Computed values

compound, symmetry, case, measured, theory, result
ordered Sc0.25Al0.75N, Pm-3m, -, -, r²SCAN, unit-cell parameter a 4.188 Å
HfTe5, -, sheet, -, PBE, unit-cell parameter a 4.036 Å; cell parameter along the b axis 13.74 Å; separation of the outermost nuclei along the surface normal 5.340 Å
SrPd2AsP, Fmm2, -, -, PBEsol, unit-cell parameter a 6.034 Å; cell parameter along the b axis 6.051 Å; c lattice constant 10.01 Å; crystallographic density Dx 7.384 g/cc; mean nearest-neighbor separation 2.585 Å; average distance d_avg from As to the 5 nearest atoms 2.535 Å
ordered Sn0.5Si0.5O2, Cmmm, -, -, r²SCAN, unit-cell parameter a 6.255 Å; cell parameter along the b axis 6.427 Å; c lattice constant 2.950 Å; crystallographic density Dx 5.903 g/cc; mean nearest-neighbor separation 1.834 Å; average distance d_avg from Si to the 6 nearest atoms 1.827 Å
Si-XII, -, -, "Si (diamond, Fd-3m): density 2.329 g/cm³ (300 K)", PBE, unit-cell parameter a 9.454 Å; c lattice constant 5.669 Å; crystallographic density Dx 2.551 g/cc; mean nearest-neighbor separation 2.370 Å; smallest separation between two non-hydrogen atoms 2.366 Å
SrPd2As2, P4/nmm, -, -, PBE, unit-cell parameter a 4.487 Å; c lattice constant 10.17 Å; crystallographic density Dx 7.306 g/cc; mean nearest-neighbor separation 2.719 Å; minimum nearest-neighbour distance 2.521 Å
In4N3P, Pmm2, "Hg substituting for In (next to 4 N), 12.5% Hg", -, r²SCAN, unit-cell parameter a 3.620 Å; cell parameter along the b axis 7.514 Å; c lattice constant 5.303 Å; average bond length at the dopant site (4 nearest neighbors) 2.340 Å; atomic volume change ΔΩ/Ω0 1.537 %
TiSnS4, C2/m, -, -, PBE+D3(BJ), unit-cell parameter a 12.68 Å; cell parameter along the b axis 3.523 Å; c lattice constant 6.244 Å; crystallographic density Dx 3.990 g/cc; mean nearest-neighbor separation 2.467 Å; angle between the a and c axes of the conventional cell 118.4 degrees